Simulation summary

## kotulskite (PdTe) (P63/mmc, hexagonal), (10-10) surface, 14.4 Å film
LDA results
DOS within ~0.2 eV of EF: 0.501 states/eV per atom

## tetragonal TaCu2Al (P4mm, tetragonal), (110) surface, 6.0 Å film
HISS results
DOS within ~0.2 eV of EF: 0.374 states/eV per atom

## Sc2HfIn3 (P4/mmm), (101) surface, 9.2 Å film
HSE12s results
DOS within ~0.2 eV of EF: 0.661 states/eV per atom

## orthorhombic TaNbMoP3 (Amm2, orthorhombic), (010) surface, 6.5 Å film
HSE06 results
remark: doubtful: the cells may differ in a second way, such as a distortion that only some of them made, so their differences needn't come from the stated change
DOS within ~0.2 eV of EF: 0.436 states/eV per atom

## tetragonal AuAl (I4/mcm, tetragonal), (100) surface, 13.1 Å film
PBEsol+D3(BJ) results
DOS within ~0.2 eV of EF: 0.256 states/eV per atom

## orthorhombic BaCu2Ga5 (Immm, orthorhombic), (010) surface, 7.1 Å film
PBEsol results
DOS within ~0.2 eV of EF: 0.387 states/eV per atom

## monoclinic Y6C2N (C2/m, monoclinic), (010) surface, 5.3 Å film
HSE06 results
DOS within ~0.2 eV of EF: 0.696 states/eV per atom

## orthorhombic Ca2LaRh (Cmcm, orthorhombic), (110) surface, 11.2 Å film
PBEsol results
DOS within ~0.2 eV of EF: 0.852 states/eV per atom